DFT results

orthorhombic ScZr<sub>2</sub>N<sub>2</sub> in Immm, (001) slab, terminated by half a layer of Sc, with N beneath; r²SCAN; E<sub>surf</sub> 1.92 J/m^2
monoclinic Ba<sub>2</sub>SnTe<sub>2</sub>S<sub>2</sub> in P2<sub>1</sub>/m, (10-1) slab, Ba-terminated, with Te beneath; r2SCAN+rVV10; E<sub>surf</sub> 0.32 J/m^2
monoclinic Ag<sub>2</sub>HgGeS<sub>4</sub> in Pc, (010) slab, terminated by 2 S, with AgHg beneath; r²SCAN; E<sub>surf</sub> 0.19 J/m^2
monoclinic CaLa<sub>2</sub>B<sub>10</sub>O<sub>19</sub> in C2, (100) slab, B-terminated, with O beneath; r²SCAN; E<sub>surf</sub> 1.16 J/m^2
ZrSiSe in P4/nmm, (001) surface, ending in Se over Zr; r²SCAN; E<sub>surf</sub> 0.15 J/m^2
SrS2 in I4/mcm, (100) surface, ending in half a plane of Sr over S; r²SCAN; E<sub>surf</sub> 0.63 J/m^2
triclinic NbS<sub>2</sub>F<sub>2</sub> in P-1, (001) slab, S-terminated, with SF<sub>2</sub> beneath; r2SCAN+rVV10; E<sub>surf</sub> 0.14 J/m^2
orthorhombic PrNi<sub>2</sub>In in Pmma, (001) slab, In-terminated, with Pr beneath; r²SCAN; E<sub>surf</sub> 0.72 J/m^2
hexagonal WB<sub>4</sub> in P6<sub>3</sub>/mmc, (0001) slab, B-terminated, with B and W beneath; r²SCAN; E<sub>surf</sub> 4.29 J/m^2
(010)-oriented Na3HoCl6 surface in P21/c, No. 14, Cl-terminated, with Cl beneath; r2SCAN+rVV10; E<sub>surf</sub> 0.32 J/m^2
wurtzite-derived Zn<sub>3</sub>MoN<sub>4</sub>, (010) slab, Zn<sub>2</sub>N<sub>2</sub>-terminated, with ZnMoN beneath; r²SCAN; E<sub>surf</sub> 0.98 J/m^2
orthorhombic Ni<sub>3</sub>(BO<sub>3</sub>)<sub>2</sub> in Pnnm, (011) slab, O-terminated, with NiO beneath; r2SCAN+U; E<sub>surf</sub> 0.88 J/m^2
orthorhombic Gd<sub>2</sub>Ir<sub>3</sub>Al<sub>9</sub> in Cmcm, (110) slab, Al-terminated, with GdIr<sub>2</sub>Al<sub>5</sub> beneath; r²SCAN; E<sub>surf</sub> 1.75 J/m^2
NdP3O9 in C2221, (010) surface, ending in 2 O over 2 P; r²SCAN; E<sub>surf</sub> 0.74 J/m^2
SrMnSbF in P4/nmm, (101) surface, ending in Sb over MnF; r²SCAN; E<sub>surf</sub> 0.74 J/m^2
scheelite-type ZrGeO<sub>4</sub>, (110) slab, O-terminated, with O and ZrGe beneath; r²SCAN; E<sub>surf</sub> 1.55 J/m^2
orthorhombic PdN<sub>2</sub>Se in Cmcm, (010) slab, terminated by 2 N, with Se beneath; r2SCAN+rVV10; E<sub>surf</sub> 0.06 J/m^2
trigonal WMoS<sub>4</sub> in P-3m1, (0001) slab, S-terminated, with Mo, S, S and W beneath; r2SCAN+rVV10; E<sub>surf</sub> 0.20 J/m^2
orthorhombic Sc<sub>5</sub>As<sub>4</sub>Te in Immm, (001) slab, terminated by half a layer of ScTe, with As beneath; r²SCAN; E<sub>surf</sub> 0.73 J/m^2
tetragonal Ca<sub>2</sub>MnPt<sub>3</sub>Ge<sub>4</sub> in P-4m2, (112) slab, PtGe-terminated, with Ca<sub>2</sub>MnPtGe<sub>2</sub> beneath; r²SCAN; E<sub>surf</sub> 0.94 J/m^2
hexagonal CePdAs in P6<sub>3</sub>/mmc, (10-10) slab, PdAs-terminated, with 2 Ce beneath; r²SCAN; E<sub>surf</sub> 1.41 J/m^2
monoclinic Ru<sub>2</sub>O<sub>5</sub> in C2/c, (100) slab, O-terminated, with Ru beneath; r²SCAN; E<sub>surf</sub> 1.31 J/m^2
L12 ZrIr<sub>3</sub> in Pm-3m, (100) slab, terminated by half a layer of Ir, with ZrIr beneath; r²SCAN; E<sub>surf</sub> 3.00 J/m^2
Ti4N5 in I4/m, (110) surface, ending in half a plane of N over Ti and N; r²SCAN; E<sub>surf</sub> 1.74 J/m^2